Within GGA-PBE, WP [No. 194] (P = 10 GPa) is found to have a D(E) averaged from about 0.2 eV below to about 0.2 eV above EF of 0.369 states/eV per atom and a H − H(WC-type) of 67.60 meV atom⁻¹.